DFT results

crystal, space group, case, method, remark, ΔHf [eV atom⁻¹], observed
Ga5P2As3, "R3m, rhombohedral", -, TPSS, doubtful: it includes the strain energy of another functional's geometry, -0.36, -
MgGePb2N4, "Aem2, orthorhombic", -, DFT (PBEsol), -, 0.13, -
GeSb2S4, R-3m, -, PET-MAD-S 1.6 (machine-learned potential), doubtful: it includes the strain energy of another functional's geometry, -0.06, -
zirconium diselenide (ZrSe2), "Fm-3m, cubic", -, DFT-LDA, doubtful: it includes the strain energy of another functional's geometry, -1.06, -
Cu2AuBi, "F-43m, cubic", -, DFT (PBE), -, 0.30, -
Sr2ZrTiO6, "I4/m, tetragonal", -, DFT (PBEsol), -, -3.34, -
KSc2AgO4, "C2/m, monoclinic", -, DFT (PBEsol), -, -2.51, -
KCuH2Te2, "Pm, monoclinic", -, DFT (PBE), -, -0.17, -
IrNi5Cu2Al8, "Cmmm, orthorhombic", -, DFT (PBEsol), -, -0.60, -
NaAgF2, P4/mmm, -, DFT (PBEsol), -, -1.77, -
ScB3N4, "Cm, monoclinic", -, DFT (PBE), doubtful: it includes the strain energy of another functional's geometry, -0.97, -
RhCuAl2, "C2/m, monoclinic", -, DFT (r2SCAN), -, -0.48, -
RuIrSi4, R-3m, -, DFT-LDA, doubtful: it includes the strain energy of another functional's geometry, -0.39, -
SnReS2Te2, "P-6m2, hexagonal", -, DFT (PBE), doubtful: it includes the strain energy of another functional's geometry, 0.11, -
rock-salt rubidium chloride, "Fm-3m, cubic", -, PBE+D4, -, -2.08, formation enthalpy = -435.4 kJ/mol (298 K)
Y2SbTe2S, "P-3m1, trigonal", -, SevenNet-0 (machine-learned potential), doubtful: it relaxed to a cell whose proportions differ from the given one's by over 8%, -1.16, -
Hf2Ti2VSi3, Pm, -, PET-OMat-S (machine-learned potential), -, -0.50, -
ZnHgTe2, "P4/mmm, tetragonal", -, DFT (PBEsol), -, -0.09, -
Ti3V2CN4, R-3m, -, revPBE, doubtful: it includes the strain energy of another functional's geometry, -1.18, -
MgNi2Ti2O8, "Cmce, orthorhombic", -, PBE+U, -, -2.38, -
LiBiTe2, R-3m, -, DFT (PBE), -, -0.52, -
TaAs, P63mc, -, DFT (PBE), -, 0.20, -
BiInGa2O6, R-3, R-3 order with 100% unlike pairs, PBE+D3, -, -1.56, -
Mg3SiSe, "P3m1, trigonal", -, DFT (PBEsol), -, -0.35, -
CaYAsS, "P4/mmm, tetragonal", -, SevenNet-0 (machine-learned potential), -, -1.77, -
Na4VNi3O8, "R-3m, rhombohedral", -, PBE+U, -, -1.68, -
ScB7N8, "Imm2, orthorhombic", -, PET-OMAD-S (machine-learned potential), doubtful: it includes the strain energy of another functional's geometry, -0.80, -
Ca2Ni3O5, "Immm, orthorhombic", -, DFT (PBE), -, -1.55, -
TiVSiGe, "Pmm2, orthorhombic", -, DFT (PBEsol), doubtful: it includes the strain energy of another functional's geometry, -0.40, -
Zr6CN3, "R3, rhombohedral", -, DFT-LDA, -, -1.56, -
CdZn4O5, "R3m, rhombohedral", -, DFT (PBE), -, -1.32, -
VMnFe4, P-6m2, -, DFT (r2SCAN), doubtful: it includes the strain energy of another functional's geometry, 0.09, -